Crystal & Case & Functional & Remark & Transition-state energy (relative to the separated reactants) [eV] & Activation barrier (from the adsorbed state) [eV] & Shift of the transition-state energy by the inhibitor (inhibited less uninhibited surface, each at its best site) [eV] \\
\hline
amorphous Si3N4 with 4.3 NH2 and 4.3 NH per nm² & reaction N-H* + Hf(NMe2)4 → N-Hf(NMe2)3* + HNMe2 (Hf(NMe2)4 = tetrakis(dimethylamido)hafnium) at a full inhibitor layer of trichloro(propyl)silane (bound by Si(nPr)Cl3 + H* → SiC3H7Cl2* + HCl; 2.6 per nm²), 1.16 nm² cell & rev-vdW-DF2//r2SCAN+rVV10 & not checked against measurements; an unconfirmed saddle; its edge-sharing tetrahedra may be unusually reactive; one patch of a glass that a learned potential made; the slab has a lower form & 1.88 & 2.57 & 2.51 \\